Calculated properties

[GGA-PBEsol] monoclinic GaAlTe₃ (Cc), biaxially strained by +1% in the (100) plane (remark: without LO-TO splitting): ω_max(Γ) = 329 cm-1